{"formula": "AlN(0001), with NH2 on three in four of the top Al atoms and NH3 on the rest, carrying the product of Ru(tmm)(CO)3 → Ru(tmm)(CO)2* + CO", "case": "reaction Ru(tmm)(CO)2* + H2 → Ru(tmm)(CO)2(H2) (which leaves the surface), 1.00 nm² cell", "xc": "r2SCAN+rVV10", "remark": "the polar slab has an unscreened field; the precursor's own reaction is doubtful", "dTS(Ru–H) of the bond formed in the reaction [Å]": 2.44, "Ru–N separation at the saddle point for the bond that breaks [Å]": 3.59, "TS imaginary frequency (lower bound) [1/cm]": 68, "zero-point correction to the TS energy referenced to the separated reactants [eV]": 0.04}